DFT results

ErBO₃ [R-3c] was studied in PBEsol, Reuss's bound at 300 K, where its PBEsol-calculated K_Reuss at 300 K equals 146 GPa.
Within PBEsol, Reuss's bound at 300 K, SnTl₃Zr₅ [P6₃/mcm] is found to have a PBEsol-calculated K_Reuss at 300 K of 100.3 GPa.
Within PBEsol, Reuss's bound at 300 K, SnNi₂P [Pnma] is found to have a PBEsol-calculated K_Reuss at 300 K of 135.8 GPa.
Within PBEsol, Reuss's bound at 300 K, Cu₄MgDy [F-43m] is found to have a PBEsol-calculated K_Reuss at 300 K of 101.1 GPa.